We ran PBE0-D3(BJ) on the gas-phase reaction SiH3(NsBu2) + NH3 → SiH3(NH2) + HNsBu2 (remark: not checked against measurements) and found that its enthalpy change of the reaction at 298 K is -3.8 kJ/mol and its ΔS of reaction at T = 298 K and p = 1 bar is 30 J/(mol K).
We ran HSE06 (partly with r2SCAN force constants) + T-matrix and Boltzmann transport on Ge on As's site in cubic BAs (F-43m) (charge -1, no free-carrier scattering, 1e20 defects/cm³) (remark: the same calculation in r2SCAN missed its lab check on dopants that give free carriers; the change in the bonds probably reaches beyond the atoms calculated) and found that its mean rate of pure mass-difference scattering of phonons by defects at 1.5 THz is 0.00021 ns⁻¹, its mean rate of pure mass-difference scattering of phonons by defects at 2 THz is 0.00070 ns⁻¹, its mean rate of pure mass-difference scattering of phonons by defects at 3 THz is 0.0045 ns⁻¹, its mean rate of pure mass-difference scattering of phonons by defects at 4 THz is 0.025 ns⁻¹, its mean rate of pure mass-difference scattering of phonons by defects at 6 THz is 0.19 ns⁻¹ and its mean rate of pure mass-difference scattering of phonons by defects at 8 THz is 0.25 ns⁻¹.
We ran rev-vdW-DF2 on the reaction Ti(CH3)2Cp2(g) + 7/2 [Al(N(CH3)2)3]2(g) → Al3Ti(s) + 2 Al(N(CH3)2)2(CH3)(g) + 2 AlCp(g) + 17 CH3NCH2(g) + 17/2 H2(g) (remark: this method missed its lab check, putting depositions too far uphill) and found that its reaction energy (electronic) is 32.84 eV, its free energy of reaction, ΔGr, at 200 °C and a partial pressure of 1 bar for each gas is 10.26 eV, its free energy of reaction, ΔGr, at 300 °C and a partial pressure of 1 bar for each gas is 6.26 eV and its free energy of reaction, ΔGr, at 400 °C and a partial pressure of 1 bar for each gas is 2.26 eV.
We ran r2SCAN with spin–orbit coupling on D022 Pd3Nb (r2SCAN structure) and found that its product of bulk resistivity and electron mean free path for current along a, with constant mean free path is 11.7 ×10⁻¹⁶ Ω m², its resistivity–mean free path product for transport along c, constant-λ approximation is 19.6 ×10⁻¹⁶ Ω m² and its ratio λ/⟨σ⟩ of mean free path to direction-averaged conductivity (constant λ) is 13.5 ×10⁻¹⁶ Ω m².
When an ordered monolayer of the phosphonic acid C4H11O3P (R-PO(OH)2 → RPO3H* + ½ H2, R = butyl) on bare Ru(0001) surface (4.54 molecules per nm², 2 per cell) is calculated with r2SCAN+rVV10 on rev-vdW-DF2 geometries (remark: this kind of calculation missed its lab check; such changes were mostly too negative), the work function shift ΔΦ on coating is -2.69 eV.
When the gas-phase reaction Hf(OMe)4 + H2S → Hf(OMe)3(SH) + MeOH is calculated with PBE0-D3(BJ), the magnitude of the imaginary frequency at the transition state is 780 cm-1, the r‡(S···H), breaking is 1.566 Å, the r‡(Hf···O), breaking is 2.077 Å, the forming O-H bond length in the transition state is 1.283 Å and the forming Hf-S bond length in the transition state is 2.883 Å.
We ran r2SCAN+rVV10//rev-vdW-DF2 on NO adsorbed on Rh(111) (remark: the same calculation in rev-vdW-DF2 missed its lab check; the slab's lower magnetic state isn't used) and found that its Ead (negative = bound) is -2.76 eV and its E_form (ref. NH3(g), H2O(g), H2(g)) is 1.70 eV.
When gas-phase dissociative attachment (e + Ir(SiH3)(CO)3 → CO + Ir(SiH3)(CO)2⁻) is calculated with PBE0-D3(BJ)//ωB97X-D3(BJ) (remark: not checked against measurements), the thermodynamic energy threshold E_thr at 0 K is -0.04 eV.
When *(CH3)2NNH2 → *CH3N(CH3)NH + *H on the Hf/N-terminated HfN(100) facet is calculated with RPBE//rev-vdW-DF2 (remark: not checked against measurements; the program warned about an electronic state), the reaction energy with each species adsorbed separately is -1.01 eV.
We ran transition-state theory on rev-vdW-DF2//r2SCAN+rVV10 on the reaction Ru(dmbd)(CO)2* + H2 → RuH(CO)2(dmbd·H)* on amorphous Si3N4 with 4.3 NH2 and 4.3 NH per nm², carrying the product of Ru(dmbd)(CO)3 → Ru(dmbd)(CO)2* + CO (1.16 nm² cell, gas at 10 Pa) (remark: not checked against measurements; a higher saddle may lie on the way; its edge-sharing tetrahedra may be unusually reactive; one patch of a glass that a learned potential made; the slab has a lower form) and found that its common logarithm of the forward reaction rate coefficient (per second, from the adsorbed state) at 250 °C is 1.3.
When GaN in the P63mc structure containing 6.1×10²⁰ germanium impurities per cubic centimeter on 1.39% of the gallium lattice positions (periodic array of neutral dopants, at the undoped r2SCAN lattice, no spin-orbit coupling) is calculated with DFT (r2SCAN) (remark: not checked against measurements), the ratio of free-electron concentration to dopant concentration is 1.
When an H atom (neighbours Ga at 1.63 Å (which has 3 O), Zn at 1.85 Å (3 O); nearest O at 2.71 and 2.78 Å) at an O vacancy holding one H (charge +1; as H on metal; the missing O was bonded to 2 Ga and 1 Zn; nearest metals Ga at 1.8 Å, Zn at 2.0 Å, Ga at 2.8 Å, Zn at 3.2 Å and In at 3.3 Å) in a-InGaZnO4 is calculated with HSE06 on r2SCAN geometries (remark: such values missed their lab check, which had only other elements; a learned potential made the glass), the ²H QCC (C_Q) is 0.071 MHz and the quadrupolar asymmetry parameter ηQ is 0.22.
We ran DFT (LDA) on Pca2₁ Hf0.5Zr0.5O2 (stress-free, one quasi-random Hf16Zr16O64 cell, single domain, axis 1 the long one and 3 along the polarization as counted from fluorite) (remark: not checked against measurements) and found that its d33 is -3.0 pm/V, its d31 is -1.1 pm/V, its d32 is -2.3 pm/V, its d15 is -1.8 pm/V, its d24 is 8.1 pm/V and its clamped-film piezoelectric coefficient d33,f along c is -4.16 pm/V.
We ran PBEsol ΔSCF on r2SCAN+rVV10 geometries on a surface O atom (bonded to Si, and to Hf of the adsorbate; level with the adsorbate-free surface's top heavy atom; one of 2 alike) beside the adsorbed product of the step O-H* + O-Hf(NEtMe)3* → (O)2Hf(NEtMe)2* + HNEtMe (earlier: Hf(NEtMe)4 binds at O-H and loses NEtMe as HNEtMe) on α-cristobalite SiO2(101) with 4.9 single silanols per nm² (coverage 0.61 per nm²) (remark: its lab check passed, but had no case like this; the product may have lower forms) and found that its O 1s XPS binding energy referred to the vacuum level of the surface before adsorption and calibrated to a single measured peak is 537.00 eV and its XPS chemical shift of O 1s from the substrate component is -0.94 eV.
When the aqueous cleavage of the Ge-Ge bond of Ge(GeH3)(OH)2-GeH3 (a cluster model of germanium) by acid hydrolysis with H3O⁺ (3 further explicit waters, etchant at 1 mol/L, an alternative to the lowest path found, associative path) is calculated with LC-ωPBE-D3(BJ)/SMD//B3LYP-D4 (remark: this method missed its lab check; probably too high, as the hydronium must stay beside the bond; ωB97M-V's barriers for Ge and SiGe are far above those from measured etch rates), the ΔG‡ at 25 °C (maximum rise in G from the reactants or any prior minimum) is 195.6 kJ/mol.
We ran RPBE//rev-vdW-DF2 on the reaction TaCp(CO)4(g) + 2 SiHCl3(g) + 9/2 H2(g) → TaSi2(s) + 5/2 C2H4(g) + 4 CO(g) + 6 HCl(g) (remark: this method missed its lab check, putting depositions too far uphill) and found that its reaction energy (electronic) is 5.86 eV, its free energy of reaction, ΔGr, at 200 °C and a partial pressure of 1 bar for each gas is 2.17 eV, its free energy of reaction, ΔGr, at 300 °C and a partial pressure of 1 bar for each gas is 1.38 eV and its free energy of reaction, ΔGr, at 400 °C and a partial pressure of 1 bar for each gas is 0.62 eV.